Simulation summary

| Formula | Symmetry | Case | Functional | Remark | Result |
|---|---|---|---|---|---|
| Sc2CrF8(110) | C2/m | t_film = 5.1 Å | r2SCAN+rVV10 | - | magnetic moment 0.36 Bohr magnetons per atom |
| MgSc3Pd2 | - | film with its surfaces parallel to the (110) planes, ca. 12 Å thick, outermost magnesium exchanged for zinc | HSE06 | - | near-Fermi-level density of states (DOS, window half-width ≈ 0.2 eV) 0.581 states/eV per atom |
| Ba2SrSeO6(110) | Fm-3m | t_film = 11.8 Å | PET-OMat-S+D3(BJ) (machine-learned potential) | - | surface energy per unit area 1.29 J/m^2 |
| HfZrNbS6 | P312 | sheet, 4 layers | vdW-DF3-opt2 | - | work function Φ 5.64 eV |
| sodium nickelate (NaNiO2) | P21/c | (010) face, t_film = 9.0 Å | PBEsol | - | magnetic moment 0.25 Bohr magnetons per atom |
| magnesium dicarbide (MgC2) | P42/mnm | (100) face, t_film = 11.8 Å | HSE06 | - | calculated minimum direct band gap 3.931 eV |
| silver aluminum oxide (AgAlO2) | P63/mmc | substitutional vanadium on the Ag site, 1 out of 8 | r2SCAN+rVV10 | - | ΔE_sub 0.15 eV |
| dinickel silicide (Ni2Si) | P4/nmm | (100) face, t_film = 15.3 Å | LDA | doubtful: it includes the strain energy of another functional's geometry | surface energy per unit area 2.23 J/m^2 |